Ca3Cu2Zn2Si4 [Immm] by r2SCAN -> average imaginary part of the interband relative permittivity (800–2500 nm) 17
Fe3Ti [Cmcm, no. 63] by r2SCAN -> average imaginary part of the interband relative permittivity (800–2500 nm) 29
Al3Ta5B [P6_3/mcm, no. 193] by r2SCAN -> average imaginary part of the interband relative permittivity (800–2500 nm) 35
Hf3GeC [Cmcm] by r2SCAN -> average imaginary part of the interband relative permittivity (800–2500 nm) 20
Zr3CSb [Cmcm, no. 63] by r2SCAN -> average imaginary part of the interband relative permittivity (800–2500 nm) 28
Rh4ZrHf2Mg [R-3m, no. 166] by r2SCAN -> average imaginary part of the interband relative permittivity (800–2500 nm) 20
AlYB4 [Cmmm, no. 65] by r2SCAN -> average imaginary part of the interband relative permittivity (800–2500 nm) 28
Zn5RuHf6 [Cmmm, no. 65] by r2SCAN -> average imaginary part of the interband relative permittivity (800–2500 nm) 39
Ni6ScGe6 [Immm, no. 71] by r2SCAN -> average imaginary part of the interband relative permittivity (800–2500 nm) 35
Hf4AlAsN2 [P-6m2] by r2SCAN -> average imaginary part of the interband relative permittivity (800–2500 nm) 33
BiHf2As [P6_3/mmc, no. 194] by r2SCAN -> average imaginary part of the interband relative permittivity (800–2500 nm) 35
ReTbB4 [Pbam, no. 55] by r2SCAN -> average imaginary part of the interband relative permittivity (800–2500 nm) 21